DFT results

With r²SCAN, we obtain for iridium at the cadmium position (Ir_Cd) in zinc blende cadmium sulfide a QTAIM charge of the Ir atom with the defect in the +3 charge state of 0.68 e, a QTAIM charge of the Ir atom with the defect in the +2 charge state of 0.64 e and a QTAIM charge of the Ir atom with the defect in the 0 charge state of 0.49 e.